* CuAg2Ni3O6 in C2/m: DFT-PBEsol (remark: doubtful: the cell and its end members may not have kept one structure) alloy formation enthalpy from the C2/m parent compounds CuNiO2 and AgNiO2 42.56 meV atom⁻¹
* K1 Rb1 S5 in No. 8, 1.5 GPa: r2SCAN+SOC atomic volume 27.4 Å^3/atom
* YSc5C4 in C2/m: DFT (r2SCAN) average bond length from Y to its 3 closest atoms 2.521 angstrom, average bond length from Sc to its 3 closest atoms 2.267 angstrom
* FeAuF6 in R-3: MACE-MPA-0 (machine-learned potential) atomic volume 15.3 Å^3/atom
* Ba2Zn2Al in Immm: DFT (LDA) (remark: doubtful: it includes the strain energy of another functional's geometry) E_form -0.20 eV/atom
* scheelite-type lutetium orthovanadate, 20 GPa: hybrid DFT (HSE06) computed band-gap energy 4.40 eV; vs expt.: LuVO4 (I41/amd) at ambient pressure: band gap = 3.8 eV (single crystal)
* ordered Sn0.25Si0.75 in No. 63: DFT-PBEsol (remark: without LO-TO splitting) highest Γ-point phonon frequency 470 cm^-1
* Hf3 P4 Ta1 in No. 156: hybrid DFT (HSE06) atomic volume 17.4 Å^3/atom
* Ir1 Mo1 O6 Ru1 in No. 156, biaxially strained by -0.5% in the (0001) plane: PBEsol+U net magnetization 0.22 μ_B/atom
* MnVF6 in R-3: r2SCAN+rVV10 (remark: doubtful: the run may have ended in a false, metastable or unconverged electronic or spin state) average DOS within approximately ±0.2 eV of the Fermi level 0.497 states/eV per atom, spin polarization near the Fermi level 100 %
* magnesium selenide in No. 136, +1.12% [001]/[110] shear strain: DFT (r2SCAN) elastic strain energy 0.158 meV atom⁻¹, shear stress τ 0.168 GPa
* MgGaAlSeS2Te in P1, -1.6% biaxial strain in the (001) plane: DFT (r2SCAN) atomic volume 25.3 Å^3/atom
* NaSrZnBi in F-43m, on the lattice of NaSrHgBi: SevenNet-0 (machine-learned potential) (remark: without LO-TO splitting) highest Γ-point phonon frequency 111 cm^-1
* Ru5 Si4 W1 in No. 123: DFT-PBEsol (remark: doubtful) average DOS within approximately ±0.2 eV of the Fermi level 0.256 states/eV per atom
* Nb2W2MoC5 in P3m1: DFT-PBEsol atomic volume 10.6 Å^3/atom
* Al1 Au3 in No. 123: optPBE-vdW average DOS within approximately ±0.2 eV of the Fermi level 0.344 states/eV per atom